With r2SCAN meta-GGA, we obtain for Zr3PdPt2In3 (P-62m) a mean Zr Bader volume of 14.7 Å3, a mean Pd Bader volume of 20.6 Å3, a mean Pt Bader volume of 26.0 Å3 and a mean In Bader volume of 19.5 Å3. Calculations on petalite (LiAlSi4O10) with r2SCAN meta-GGA yield a G-modulus of 44.3 GPa, an E of 104 GPa, a Poisson coefficient of 0.17, a ρ of 2.38 g cm⁻³, a bulk modulus B of 47.3 GPa and a universal anisotropy index A^U of 1.4. Experimentally, it has a density of 2.4 g/cm³ (petalite). With r2SCAN meta-GGA, we obtain for MgHfZrCu (P4mm) a Hf 5d projected DOS at the Fermi level (states/eV per Hf atom) of 0.34, a Zr 4d projected DOS at the Fermi level (states/eV per Zr atom) of 0.37 and a Cu 3d projected DOS at the Fermi level (states/eV per Cu atom) of 0.050. Calculations on La3Pd4Ag2 (C2/m) with r2SCAN meta-GGA yield a shortest Pd–Ag distance of 2.70 Å and a shortest La–Pd distance of 2.98 Å. With HSE06 hybrid DFT, we obtain for ordered Cs1.5K0.5AuH3 (P-3m1) a computed band gap E_g of 2.83 eV. With r2SCAN meta-GGA, we obtain for CoRuIr (Cmcm) a n(Co 3d) per atom summed over filled states of 7.7, a centroid of the occupied Co 3d PDOS (E_F = 0) of -2.70 eV, a n(Ru 4d) per atom summed over filled states of 7.2, a centroid of the occupied Ru 4d PDOS (E_F = 0) of -3.43 eV, a n(Ir 5d) per atom summed over filled states of 7.8 and a centroid of the occupied Ir 5d PDOS (E_F = 0) of -4.01 eV. With r2SCAN meta-GGA, we obtain for TiNi14Sn (P4/mmm) an avg. Bader charge (Ti) of 1.44 e, an avg. Bader charge (Ni) of -0.14 e and an avg. Bader charge (Sn) of 0.59 e. With r2SCAN meta-GGA, we obtain for Ca2Au7Al12 (P-3) an E_form of -0.52 eV/atom. Calculations on orthorhombic NaTaO3 (Pnma) with r2SCAN meta-GGA yield a hole effective mass along b of 3.7 m₀, an a-axis hole mass m_h,a of 5.1 m₀ and a m_h* along c of 5.5 m₀. Calculations on Cs2CuCdCl6 (I4/mmm) with HSE06 hybrid DFT yield a size of the largest magnetic moment inside any copper atomic sphere of 0.66 μ_B. With r2SCAN meta-GGA, we obtain for Mg2Au8In (Immm) an interband imaginary permittivity ε″ at 0.5 eV of 92, an interband imaginary permittivity ε″ at 0.75 eV of 101, an interband imaginary permittivity ε″ at 1 eV of 52, an interband imaginary permittivity ε″ at 1.25 eV of 33, an interband imaginary permittivity ε″ at 1.5 eV of 21 and an interband imaginary permittivity ε″ at 2 eV of 12. Calculations on La4RhSe2S (P2/m) with r2SCAN+rVV10 yield an average interband dielectric loss factor ε″ over the 800–2500 nm band of 14.